When a complex of a H interstitial defect and Si on a lattice site in diamond-cubic Ge (Fd-3m) (at the measured lattice, charge 0, spin 1/2, about C3v symmetry, nucleus: Ge with 4 Ge at 2.44 to 2.45 Å, 8.41 Å from the atom with the most spin, mean of 3 alike) is calculated with hybrid DFT (HSE06) (remark: this charge is never the stable one; probably depends on the cell's size; the isotropic part lacks core polarization), the isotropic ⁷³Ge hyperfine coupling a is -15.6 MHz and the axial ⁷³Ge hyperfine coupling b (A∥ = a + 2b) is -0.39 MHz.